| Crystal | Space group | Theory | Remark | Result |
|---|---|---|---|---|
| B₄NiY | Cmmm, no. 65 | r²SCAN | - | E_form -0.57 eV per atom |
| CrInMnS₄ | Imma, no. 74 | r²SCAN | - | K/G 2.40; v_l 5.49 km s⁻¹; shear-wave speed c_s 2.84 km s⁻¹; mean sound speed 3.18 km s⁻¹; T_D 347 K; minimum lattice thermal conductivity 0.84 W/(m K) |
| AmCeO₆Ra₂ | Fm3̄m, no. 225 | r²SCAN | - | NN Am–O separation 2.21 Å; NN Ce–O separation 2.24 Å; NN Ra–O separation 3.15 Å |
| B₃NiSc | Cmcm, no. 63 | r²SCAN | metallic, and in good metals electrons carry most of the heat | K/G 1.24; v_l 9.50 km s⁻¹; shear-wave speed c_s 5.92 km s⁻¹; mean sound speed 6.52 km s⁻¹; T_D 928 K; minimum lattice thermal conductivity 2.7 W/(m K) |